First-principles data

Task: estimate the DFT-PBEsol result for Sn3Ge8Pb (space group P3m1, trigonal).
Answer: lowest optical phonon at the zone centre (negative if imaginary) 23.74 cm⁻¹